SiO2 on Si(110), Si atom (bonded to 1 H at 1.48 Å and 3 Si at 2.31 to 2.35 Å; 0.9 Å into the Si from the interface) in a stack by HSE06 ΔSCF (remark: atoms' shifts narrowly missed their lab check; one small model of the interface; the frozen core made Si's shifts 12% too large in test molecules) => ΔE_B(Si 2p) referenced to the average line position inside the silicon -0.25 eV